DFT results

transition-state theory on RPBE//r²SCAN+rVV10 predicts that the etch step (*Si)2(*SiH)SiH + HCl(g) → (*Si)2(*SiH)SiCl + H2(g) (HCl replacing H) on (2×1)-reconstructed Si(100) carrying one H on every dimer atom (1.18 nm² surface cell) (remark: r2SCAN+rVV10 missed its lab check on barriers) has a log10 of the rate of passing over the activation barrier in s⁻¹ per available site, gas reactant at 1 Torr, 25 °C of -22.9, a log10 of the rate of passing over the activation barrier in s⁻¹ per available site, gas reactant at 1 Torr, 250 °C of -11.6 and a log10 of the rate of passing over the activation barrier in s⁻¹ per available site, gas reactant at 1 Torr, 600 °C of -5.5.

transition-state theory on RPBE//r²SCAN+rVV10 gives the etch step (*O)3Si(CF3) + H2O(g) → (*O)3Si(OH) + CHF3(g) (H2O replacing CF3) on α-cristobalite SiO2(101) with 4.9 single silanols per nm² (1.63 nm² cell) (remark: r2SCAN+rVV10 missed its lab check on barriers; a higher saddle may lie on the way) a log₁₀[r(1 Torr, 25 °C)/s⁻¹] for reaction from the gas phase (r per free site) of -24.1, a log₁₀[r(1 Torr, 250 °C)/s⁻¹] for reaction from the gas phase (r per free site) of -13.0, a log₁₀[r(1 Torr, 600 °C)/s⁻¹] for reaction from the gas phase (r per free site) of -7.0, a log₁₀ of the surface reaction rate constant k (s⁻¹) from the adsorbed state at 25 °C of -17.4 and a log₁₀ of the surface reaction rate constant k (s⁻¹) from the adsorbed state at 250 °C of -5.0.